Compound; System; Theory; Remark; Result
(21-34) twin interface in TaN (WC type); -; DFT (PBEsol); "not checked against measurements; a lower structure may exist; the cut leaves faces that lie above the crystal's plain ones"; separation work 4.27 J m⁻²
the C40 VSi2(0001) / 7 Cl atoms per nm² / C40 VSi2(0001) junction; listed from the bottom up, close-packed rows parallel; DFT (r2SCAN); "this method missed its lab check; an idealized interface"; work of separation along the weakest cleavage plane 0.48 J m⁻²